Crystal, Case, Functional, Remark, "E_adh (vs. isolated cluster at its as-adsorbed geometry, positive if bound) [eV]"
a 2-atom Rh cluster on Al(111), "lowest form found, including any reaction with the surface", r2SCAN+rVV10, "it reacts with the surface, and a lower structure may well be missing", 12.98